DFT results

r²SCAN+rVV10 gives a free-standing HfO<sub>2</sub> slab (parent phase: monoclinic P21/c, orientation: (100), cation layers: 6) (2 N substituted for 3 O, 1× per 27 Å² surface cell on each side) (remark: not checked against measurements) a surface stress component parallel to the 5.18 Å lattice vector (positive = tensile) of -3.90 N/m, a transverse surface stress (90° to the 5.18 Å cell axis, tensile > 0) of -2.46 N/m and a magnitude of the surface shear stress along the 5.18 Å cell edge of 0.24 N/m. r²SCAN on r²SCAN+rVV10 geometries gives a Si atom (in C6H16NSi; bonded to N and 2 C, and to O of the surface) of the adsorbed product of the step O-H* + SiMe3(NEt2) → O-SiMe2(NEt2)* + CH4 on α-cristobalite SiO2(101) with 4.9 single silanols per nm² (coverage 0.61 per nm²) (remark: the product may have lower forms) a Si Bader charge (ground state) of 2.97 e, a final-state Bader charge of Si, including the core-hole charge of 2.48 e and an adsorbate Bader electron gain in the core-hole state (overstates charge transfer) of 0.21.